Simulation summary

With r²SCAN+D3(BJ)-ATM, we obtain for S substituting for N (site 1 of 4) in HfTi5N4O6 (Cm) (1 in 12) a substitutional energy of 1.12 eV.

With DFT (PBEsol), we obtain for Sn at the Al position in MnAl2Si (P63/mmc, hexagonal) (site fraction 1/16) a substitutional energy of 1.06 eV.

With r2SCAN meta-GGA, we obtain for Be substituting for Li in LiB6C (Amm2) (1 in 8) a substitutional energy of 2.60 eV.

With DFT (PBEsol), we obtain for C at the S position in luzonite Cu3AsS4 (site fraction 1/16) a substitutional energy of 3.35 eV.

With SG4, we obtain for As substituting for S (site 3 of 4) in Pb7SnS8 (P4/mmm) (1 in 16) (remark: doubtful) a substitutional energy of 1.46 eV.

With DFT-LDA, we obtain for Cr at the W position (site 1 of 2) in W2VSnS8 (Cm, monoclinic) (site fraction 1/4) (remark: doubtful: it includes the strain energy of another functional's geometry) a substitutional energy of 0.88 eV.

Calculations on Mo at the Nb position (next to 2 C and 4 N) in TiNb3C2N2 (I4/mmm, tetragonal) (site fraction 1/12) with r²SCAN+SOC (remark: doubtful: it includes the strain energy of another functional's geometry) yield a substitutional energy of 1.82 eV.

With SG4, we obtain for I at the Te position in Cu3NiTe4 (P-43m, cubic) (site fraction 1/16) (remark: doubtful: it includes the strain energy of another functional's geometry) a substitutional energy of -0.07 eV.

With optPBE-vdW, we obtain for Mg at the In position in InGaSe3 (P21/m, monoclinic) (site fraction 1/8) a substitutional energy of -0.83 eV.

Calculations on Ga at the Mo position in TaWMo2Se8 (Imm2, orthorhombic) (site fraction 1/4) with MACE-MPA-0 (machine-learned potential) (remark: doubtful: it includes the strain energy of another functional's geometry) yield a substitutional energy of 2.94 eV.

Calculations on Pb at the Mo position in W4Mo (I4/m, tetragonal) (site fraction 1/5) with TM (remark: doubtful: it includes the strain energy of another functional's geometry) yield a substitutional energy of 3.11 eV.

Calculations on Sb at the Ge position (next to 3 Ge and 1 Sn) in Sn3Ge2 (Cm, monoclinic) (site fraction 1/12) with DFT (PBEsol) (remark: doubtful) yield a substitutional energy of 0.23 eV.

Calculations on Ca at the Mg position in MgIn7 (Fm-3m, cubic) (site fraction 1/4) with DFT (PBEsol) yield a substitutional energy of -1.12 eV.

With r²SCAN+rVV10, we obtain for Ni substituting for Au (next to 7 In and 1 Sb) in Au3In4Sb2 (P3m1) (1 in 12) a substitutional energy of 0.03 eV.

With HSE06 hybrid DFT, we obtain for N substituting for C in γ-MoC (P-6m2) (1 in 18) a substitutional energy of -1.33 eV.

Calculations on Cl at the S position in Lu2S2Te (Immm, orthorhombic) (site fraction 1/10) with DFT-LDA (remark: doubtful: it includes the strain energy of another functional's geometry) yield a substitutional energy of 0.51 eV.

Calculations on Nb at the Ga position (site 2 of 2) in monoclinic gallium(III) selenide (site fraction 1/12) with r2SCAN meta-GGA yield a substitutional energy of 0.98 eV.

Calculations on N at the O position (3-fold site) in SrCu2O3 (Cmmm, orthorhombic) (site fraction 1/18) with SCAN+rVV10 (remark: doubtful: it includes the strain energy of another functional's geometry) yield a substitutional energy of 3.67 eV.

Calculations on Ag substituting for Rh (5-fold site) in La2MnRh3Sb4 (C222) (1 in 9) with r2SCAN meta-GGA yield a substitutional energy of 1.44 eV.

Calculations on Zn at the Li position (site 2 of 2) in Li2LaYTe4 (P2/m, monoclinic) (site fraction 1/8) with r2SCAN meta-GGA yield a substitutional energy of 2.56 eV.

Calculations on S at the As position in InAl3AsSb3 (P1, triclinic) (site fraction 1/4) with HSE06 hybrid DFT yield a substitutional energy of 0.64 eV.

Calculations on Zn at the Ga position in BaPd3Ga4 (P4/mmm, tetragonal) (site fraction 1/16) with PET-OMat-S (machine-learned potential) yield a substitutional energy of 0.33 eV.

With HSE06 hybrid DFT, we obtain for N at the O position (next to 1 P) in Y2VPO8 (I-4m2, tetragonal) (site fraction 1/24) a substitutional energy of 5.26 eV.

With DFT (PBEsol), we obtain for vanadium at the W position (site 3 of 3) in Ti5W3C4 (R3m, rhombohedral) (site fraction 1/12) a substitutional energy of -0.42 eV.